Cr3W6Re2 in C2/m by vdW-DF-C09 -> average DOS within approximately ±0.4 eV of the Fermi level 0.863 states/eV per atom
TaWMo2Co12 in P-6m2 by PBEsol -> average DOS within approximately ±0.4 eV of the Fermi level 0.902 states/eV per atom, DOS spin polarization near EF -3.41 %, maximum local spin moment 0.258 μB
ordered Al4.5Ga1.5N in P-3m1 by r2SCAN -> average DOS within approximately ±0.4 eV of the Fermi level 0.313 states/eV per atom
Fe2AlGe in Pmmm, P4/mmm order with 33% unlike pairs by PBEsol -> average DOS within approximately ±0.4 eV of the Fermi level 0.920 states/eV per atom, DOS spin polarization near EF -3.61 %, maximum local spin moment 0.034 μB, energy relative to the P4/mmm ordering with 67% unlike pairs 5.179 meV/atom
Sn3O in R32 by PBEsol -> average DOS within approximately ±0.4 eV of the Fermi level 0.410 states/eV per atom
Ga2CrTeO8 in Cmmm, +1.2% biaxial strain in the (001) plane by LDA+SOC -> average DOS within approximately ±0.4 eV of the Fermi level 0.207 states/eV per atom, maximum local spin moment 1.941 μB, magnitude of the largest atomic orbital magnetic moment 0.022 μB
LaCuSe3 in R-3c by LDA -> average DOS within approximately ±0.4 eV of the Fermi level 0.393 states/eV per atom
Ru2Co8Ni in C2/m by PBEsol -> average DOS within approximately ±0.4 eV of the Fermi level 1.430 states/eV per atom, DOS spin polarization near EF -22.68 %, maximum local spin moment 1.501 μB